Simulation summary

Within LAK ΔSCF on r2SCAN geometries, an O atom (of a hydroxyl; neighbours Ga at 1.86 Å (which has 3 O), Zn at 2.05 Å (4 O); H at 1.005 Å; 1.01 Å from the defect) at an O vacancy holding two H (charge +2; as one H on metal and a hydroxyl; the missing O was bonded to 2 Ga and 2 Zn; nearest metals Ga at 1.7 Å, Ga at 2.3 Å, Zn at 2.4 Å, Zn at 2.5 Å and Ga at 3.5 Å) in amorphous GaZnO_x (Ga/Zn = 2/1) (remark: a learned potential made the glass; without the cell's charged background, about 0.2 eV higher per unit of positive charge) is found to have an O 1s core-level shift (CLS) from the mean O binding energy in the pristine film of 0.78 eV. Within RPBE, oxygen vacancy near the a-La2O3/a-SiO2 interface (0.3 Å into the amorphous SiO2 from interface 1, total charge 0, reaction: the O vacancy + H2 → 2 H on its cations) (remark: one path at one site in one model; the H2 is bound to the site; the start is hardly a minimum; not checked against measurements) is found to have an energy change from the isolated neutral site and gaseous H2 to the initial state of 0.75 eV. Within r2SCAN on r2SCAN+rVV10 geometries, a C atom (in C2H6N; bonded to 3 H and N; one of 2 alike) of the adsorbed product of the step ZrCp(NMe2)3 → Zr(C5H5)(NMe2)2* + NMe2* on bare TiN(100) (coverage 0.86 per nm²) (remark: the program warned about the relaxation's electronic state; the product may have lower forms; the hole is probably overscreened in this small cell) is found to have a Bader charge of C with the core hole (hole charge included) of -0.75 e and a number of electrons gained by the adsorbate on core-hole formation from Bader analysis, which overestimates the charge transfer of 0.61. the aqueous conversion of [Hf(H3SiO4)(OH)2(H2O)3]⁺ (distorted octahedral, singlet, ligand bound by 1 O, protonated at O ×3) to [Hf(H3SiO4)(OH)2(H2O)4]⁺ (pentagonal bipyramidal, singlet, ligand bound by 1 O, protonated at O ×3) (balanced by liquid water; ligand, in any protonation state: silicate) was studied in PBE0-D3(BJ)/SMD//B3LYP-D4 with no outer waters (remark: not checked against measurements), where its standard-state Gibbs free energy change (25 °C) equals 25.3 kJ/mol. An O atom (neighbours Ga at 1.88 Å (which has 4 O), Ga at 1.93 Å (4 O), In at 2.31 Å (6 O); 2.22 Å from the defect) at an O vacancy (charge +2; the missing O was bonded to 1 Ga and 2 Zn; nearest metals Ga at 2.2 Å, Zn at 2.4 Å, Zn at 2.6 Å, Ga at 3.2 Å and Ga at 3.5 Å) in amorphous 1:4:1 indium-gallium-zinc oxide (convolved with a 1 eV broadening function, energies calibrated on the observed peak of ZnO) was studied in r2SCAN with a full core hole (remark: not checked against measurements; a learned potential made the glass; includes a lasting rearrangement of the glass), where its O K-edge absorption cross section at the 1st of 3 peaks equals 1.04 Mb, its oxygen K-edge photoabsorption cross section at peak 2 of 3 equals 0.81 Mb and its O K-edge absorption cross section at the 3rd of 3 peaks equals 0.73 Mb. the elementary step SiH2Cl2(ads) → SiH2Cl(ads) + Cl(ads) on CsCl-structured RuSi(110) terminated by both Ru and Si, at PF3 precoverage of 3.1 nm⁻² (lateral cell area: 0.97 nm²) was studied in RPBE//rev-vdW-DF2 (remark: not checked against measurements; it may split as it lands), where its reaction energy with each species adsorbed separately equals 0.20 eV. polar orthorhombic (Pca21) Hf0.5Zr0.5O2 with Y on 6.25% of the cation sites and Ta on 6.25% of the cation sites (polar-phase (001) in-plane lattice, ε∥ = -2%, this phase in its lowest-energy epitaxial orientation, single quasirandom Hf14Zr14Y2Ta2O64 supercell) was studied in LDA (remark: not checked against measurements), where its computed energy band gap (counting any defect levels) equals 3.68 eV. The band of the bend of CH bonded to two C and Hf (mixed with the C-C stretch of CH bonded to two C and Hf; the highest in wavenumber of 5 such; 2 modes per cell) at the reacting site before the step O-Hf(C5H5)(OH)2* + H2O → O-Hf(OH)3* + CpH (earlier: HfCp(NMe2)3 binds at O-H and loses NMe2 as HNMe2, then H2O replaces the grafted group's NMe2 with OH, releasing HNMe2 (twice)) on hydroxylated α-cristobalite SiO2(101) (single silanols, 4.9 OH/nm²) (A_cell = 1.6 nm²) was studied in PBEsol (remark: such values missed their lab check in r2SCAN+rVV10), where its intensity-weighted average harmonic wavenumber equals 1424 1/cm. Within r2SCAN+rVV10, the reaction H2(g) → H* + H* (dissociative adsorption) at the two atoms of one dimer (bare As and bare As) on clean AlAs(001)-c(4×4)β (the dimer is the middle one of its block, 1.28 nm² cell) (remark: not checked against measurements) is found to have a reactant adsorption energy (negative if bound) of -0.03 eV. Within r2SCAN+rVV10 with PBEsol's Born charges and ε∞, Ruddlesden-Popper Sr4Zr3O10 ((001) film at +2% biaxial strain, space group P21/c, the ideal Ruddlesden-Popper cell's axes a ≤ b, single domain at 0 K and fixed strain) (remark: not checked against measurements; the Ruddlesden-Popper cell can't hold tilts that may lower it) is found to have an out-of-plane εr between E = −1 and +1 MV/cm of 19.5, an induced out-of-plane polarisation at a field of 1 MV/cm of 1.63 μC/cm2 and a stored energy density U (E = 1 MV/cm, out of plane) of 0.81 J/cm³. Within HSE06 ΔSCF on r2SCAN+rVV10 geometries, a Si atom (in C4H13N2Si; bonded to H and 2 N, and to O of the surface) of the adsorbed product of the step O-H* + SiH(NMe2)3 → O-SiH(NMe2)2* + HNMe2 on hydroxylated (0001) slab of wurtzite ZnO (bridging OH: 5.6 nm⁻²) (adsorbed at a surface density of 0.92 × 10¹⁴ per cm²) (remark: its lab check passed, but had no case like this; the slab has an unscreened polarization field; the slab's own field lowers the top's lines by roughly 0.2 eV against the substrate's; the product may have lower forms) is found to have a Si 2p3/2 BE (vs. E_vac of the adsorbate-free surface, one-point calibration to experiment) of 104.69 eV. Hf(NMe2)4 adsorbed on bare diamond(100), with symmetric dimers (2×1) (molecular adsorbate, areal density 0.99 nm⁻²) was studied in r2SCAN+rVV10 (remark: partly dissociated, with a bond stretched by over 18%; at best metastable, as a reacted form is lower in r2SCAN+rVV10), where its slab deformation energy equals 1.34 eV, its ΔE_def of the adsorbate equals 2.92 eV, its adsorbate-surface interaction energy relative to the deformed fragments equals -7.48 eV and its non-local van der Waals contribution to the adsorption energy equals -1.26 eV. Within RPBE on rescaled rev-vdW-DF2 geometries, Rh in place of one Ru atom in the top plane of the stepped Ru(10-15) surface (remark: the same calculation in rev-vdW-DF2 missed its lab check on pure metals) is found to have an E_f(Rh_Ru) with respect to solid Rh and Ru of -0.45 eV and an energy of segregation from the corresponding site 3.9 Å deep to this site (negative if favorable) of -0.44 eV. The F recoil in AlF3 (176-atom α-AlF3 supercell at 0 K, 2-fold Al-coordinated recoil atom, kicked ≈3° from a bond, in towards the neighbour, 3° to the nearest bond, 124° off the c axis, b = 0.1 Å for the Al atom 1.8 Å ahead, one trajectory, T_recoil = 56.3 eV) was studied in r2SCAN (remark: not checked against measurements; the pseudopotentials are a few % off in the closest collision), where its trajectory's peak potential energy above that of the defect-free crystal equals 37.76 eV. the oxygen vacancy near the interface between amorphous Al2O3 and ZnO(11-20) (2.3 Å deep in ZnO, measured from interface 1, 4-fold coordinated by Zn) was studied in r2SCAN (remark: one site in one model; shallow levels aren't counted), where its stable defect charge at EF − EV = 0, with EV that of ZnO equals 2 e and its stable charge state for the Fermi level at the ZnO conduction band minimum equals 0.00 e. Within r2SCAN+rVV10, Mg-doped, O-deficient Pca2_1 ZrO2 with Mg on 3.12% of cation sites and O vacancies on 1.56% (charge-compensating) plus 3.12% (uncompensated) of the O sites (stress-free, Zr31MgO61 SQS supercell, one configuration) is found to have a crystal density of 5.897 g/cc and an effective IR-active phonon frequency of 295 1/cm. Within RPBE//rev-vdW-DF2, the decomposition SiH3CH3* → CH3* + SiH3* at 0.6 iPr-dad nm⁻² precoverage on Ni/Si-terminated NiSi(111) (1.54 nm² cell, iPr-dad: 1,4-diisopropyl-1,4-diazabutadiene) (remark: not checked against measurements; an adsorbed state may be short-lived) is found to have a reaction energy with each species adsorbed separately of -1.10 eV. Within harmonic transition-state theory on rev-vdW-DF2, the reaction MoI4* + Si* → MoI3* + SiI* on Si-terminated Mo3Si(110) precovered with 8.9 Si per nm² (1.35 nm² cell) (remark: this method missed its lab check on clean surfaces' barriers; may be too fast, as any rise to the separated fragments isn't counted) is found to have a log₁₀(k1/s⁻¹), forward step, per site with θ = 1 for each adsorbed reactant, T = 200 °C of 7.3, a log₁₀(k1/s⁻¹), forward step, per site with θ = 1 for each adsorbed reactant, T = 300 °C of 8.2 and a log₁₀(k1/s⁻¹), forward step, per site with θ = 1 for each adsorbed reactant, T = 400 °C of 8.9. Cl in an interstitial position (Cl_i) in Ta2C (space group P-3m1, no. 164) (kick-out configuration with Cl on the C site, in equilibrium with 1 bar HCl and 1 bar H2, provided no compound precipitates) was studied in RPBE on rescaled r2SCAN geometries (remark: not checked against measurements; the lowest interstitial has a host atom off its site, which may take a high barrier to reach; in the undisturbed crystal it would dissolve less, bind to vacancies more strongly and perhaps move faster), where its common logarithm of the equilibrium Cl-to-host atom ratio in solid solution at 100 °C equals -82.5, its common logarithm of the equilibrium Cl-to-host atom ratio in solid solution at 400 °C equals -47.8 and its common logarithm of the equilibrium Cl-to-host atom ratio in solid solution at 800 °C equals -31.7. Pd on the Al site (PdAl) in alpha-Al2O3 (charge -1, spin 1, about C3 symmetry, nucleus: Al with 6 O at 1.89 to 1.95 Å, 2.68 Å from the atom with the most spin) was studied in HSE06 (remark: the isotropic part lacks core polarization), where its ²⁷Al isotropic hyperfine coupling constant equals -3.10 MHz and its ²⁷Al dipolar hyperfine coupling b (A∥ = a_iso + 2b) equals 0.71 MHz. the bond scission step AlI3* → AlI2* + I* on the Al/Ni-terminated (110) facet of NiAl at an initial coverage of 7.5 Cl* per nm² (lateral cell area: 0.94 nm²) was studied in rev-vdW-DF2 (remark: the saddle has no imaginary mode on a rigid slab), where its Al–I distance in the transition state, breaking bond equals 2.95 Å, its net Bader charge on the adsorbate in the activated complex equals 0.35 e and its ΔE_ZPE‡ for the forward reaction equals -0.01 eV. Within r2SCAN with HSE06 band edges, Hf on Zn's site in zinc-blende ZnS (space group F-43m) (with the pure elements as reservoirs) (remark: not checked against measurements) is found to have a defect formation energy at mid-gap of 0.00 eV and an energetically most favorable charge state, Fermi level halfway between VBM and CBM of 2 e. An In atom (neighbours O at 2.04, 2.08, 2.14, 2.20 and 2.27 Å; nearest metal Zn at 3.19 Å; 5.29 Å from the defect) at an O vacancy (charge +1; the missing O was bonded to 2 In and 2 Zn; nearest metals Zn at 2.1 Å, In at 2.1 Å, Zn at 2.2 Å, In at 2.3 Å and Ga at 3.7 Å) in amorphous 5:1:6 indium-gallium-zinc oxide was studied in LAK on r2SCAN geometries (remark: a learned potential made the glass; the structure isn't a minimum in HSE06; it may ionize in a larger cell; this form is never the stable one in HSE06), where its local s spin magnetization inside the PAW sphere equals 0.003 electrons, its np↑ − np↓ within the atomic PAW sphere equals 0.001 electrons and its net spin of d character in the atom's projector augmented-wave sphere equals 0.000 electrons. gaseous Ir(PF3) (name: (trifluorophosphine)iridium) was studied in G0W0@ωB97X-D3(BJ)//ωB97X-D3(BJ) (remark: not checked against measurements), where its binding energy of occupied level 1 counted down from the HOMO, degenerate levels counted once equals 8.1 eV, its binding energy of occupied level 2 counted down from the HOMO, degenerate levels counted once equals 8.6 eV, its binding energy of occupied level 3 counted down from the HOMO, degenerate levels counted once equals 8.9 eV, its binding energy of occupied level 4 counted down from the HOMO, degenerate levels counted once equals 9.0 eV, its binding energy of occupied level 5 counted down from the HOMO, degenerate levels counted once equals 9.6 eV and its binding energy of occupied level 6 counted down from the HOMO, degenerate levels counted once equals 10.1 eV. An In atom (bonded to 6 O; 3.78 Å from the defect) at an O vacancy holding one H (charge +1; as H on metal; the missing O was bonded to 2 In and 2 Ga; nearest metals In at 2.1 Å, Ga at 2.2 Å, Ga at 2.4 Å, In at 2.5 Å and Zn at 2.9 Å) in amorphous 2:3:1 indium-gallium-zinc oxide was studied in r2SCAN (remark: such values missed their lab check, which had only other elements; a learned potential made the glass), where its indium-115 quadrupolar coupling C_Q equals -132 MHz and its electric-field-gradient (EFG) asymmetry η equals 0.57. Within r2SCAN, a Ga atom (bonded to 4 O; to 5 O without the defect; 2.34 Å from the defect) at an O vacancy (charge +2; the missing O was bonded to 4 Ga; nearest metals Ga at 2.0 Å, Ga at 2.1 Å, Ga at 2.3 Å, Ga at 2.4 Å and Ga at 3.6 Å) in amorphous GaZnO_x (Ga/Zn = 5/1) (remark: not checked against measurements; a learned potential made the glass; without the cell's charged background, about 0.2 eV higher per unit of positive charge; with the core hole its sign may differ) is found to have an initial-state Ga 1s core-level shift (CLS) from the mean Ga binding energy in the defect-free film of 0.47 eV and a defect-induced initial-state shift in the Ga 1s binding energy of the same atom of 0.28 eV. Nb on the Zr site neighboring La on the Zr site (NbZr–LaZr) in monoclinic ZrO2 (charge 0, atom: O with 1 Nb at 1.88 Å, 1 Zr at 2.20 Å and 1 La at 2.32 Å, 1.9 Å from the defect) was studied in HSE06 ΔSCF on r2SCAN geometries (remark: such values missed their lab check), where its O 1s BE shift referenced to the same crystallographic site in the pristine host equals 0.18 eV and its O 1s core-level shift with respect to the site-averaged pristine bulk value equals -0.07 eV. The recoil ejection of SiF from the surface of Si0.5Ge0.5(100)-(2×1) with one H on each dimer atom, then H replaced by F at 0.8 per nm² (Si at z_top − 1.57 Å (z_top = highest atom), SiF kicked as one unit along the outward normal, bonded to the surface via 2 Si-Si and 1 Si-Ge, A = 1.22 nm², T = 0 K, 8.598 eV recoil, single trajectory) was studied in r2SCAN molecular dynamics, where its restoring force on SiF at 97.3 fs equals 0.62 eV/Å, its restoring force on SiF at 119.8 fs equals 0.36 eV/Å and its restoring force on SiF at 143.8 fs equals 0.25 eV/Å. the aqueous conversion of [Mn(SO4)(OH)(H2O)4]⁻ (octahedral, sextet, ligand bound by 1 sulfuryl O) to [Mn(SO4)(OH)(H2O)3]⁻ (trigonal bipyramidal, sextet, ligand bound by 1 sulfuryl O) (balanced by liquid water; ligand, in any protonation state: sulfate) was studied in ωB97M-V/SMD//B3LYP-D4 with 12 explicit outer waters and a learned potential's vibrations (remark: not checked against measurements; unsure by about 10 kJ/mol), where its standard-state Gibbs free energy change (25 °C) equals 5.0 kJ/mol. Within r2SCAN ΔSCF on HSE06 geometries, an Al atom (bonded to 4 O at 1.73 to 1.81 Å; 2.1 Å from the defect's centre; 4.0 Å into the amorphous Al2O3 from the interface) at an O vacancy (charge +2; 4.4 Å into the amorphous Al2O3 from the interface) in a stack of amorphous Al2O3 film on a β-Ga2O3(-201) substrate (remark: atoms' shifts narrowly missed their lab check; one small model of the interface; the glass has partly ordered; the frozen core made Al's shifts 12% off in test molecules) is found to have an Al 2p BE shift vs. the same atom without the defect of 1.66 eV. Within r2SCAN, interstitial H in amorphous In-Ga-Mg oxide (In:Ga:Mg = 1:1:1) (charge 0, with H bonded to Mg at 2.31 Å, Mg at 2.39 Å, and 2.13 Å from the nearest O) (remark: a learned potential made the glass) is found to have a Bader net charge on hydrogen of -0.13 e. Si on the Ga site neighboring N on the As site (SiGa–NAs) in zinc-blende GaAs (charge 0, spin 1/2, about Cs symmetry, nucleus: Ga with 1 N at 2.14 Å and 3 As at 2.49 to 2.52 Å, 3.3 Å from the atom with the most spin) was studied in DD-PBE0 on HSE06 geometries (remark: this charge is never the stable one; probably depends on the cell's size; rough, as it's sensitive to the k-mesh; the isotropic part lacks core polarization), where its ⁶⁹Ga isotropic hyperfine coupling equals 108 MHz and its dipolar hyperfine coupling T(⁶⁹Ga) (A∥ = A_iso + 2T) equals 4.58 MHz.